{"formula": "beta-germanium nitride(0001)", "case": "7.8-Å-thick slab", "xc": "PBE+D3", "remark": "doubtful: it includes the strain energy of another functional's geometry", "E_surf [J/m²]": 2.11}